| Formula | Symmetry | System | Theory | Remark | Result |
|---|---|---|---|---|---|
| Fr$_2$CdTe$_2$ | Ibam, #72 | - | DFT-r2SCAN | - | density 5.596 g/cc; mean nearest-neighbour distance 3.314 Å; a 8.128 Å; lattice constant b 15.78 Å; cell length c 7.532 Å; mean distance d$_{avg}$ of the 4 nearest atoms from the Cd site 2.889 Å |
| LaZnAl | P-6m2 | - | DFT-r2SCAN | - | ΔE$_f$ -0.44 eV/atom |
| Si$_3$Ge$_2$Sn | I$\bar{4}$m2, #119 | at a pressure of 2 GPa | DFT-PBEsol | doubtful: the gap is so narrow that the bands may be crossed or inverted | theoretical E$_g$ 0.05 eV |
| Zr$_2$ZnAl$_3$ | P6$_3$/mmc, #194 | - | DFT-r2SCAN | - | ρ(300 K) 28.6 μΩ·cm |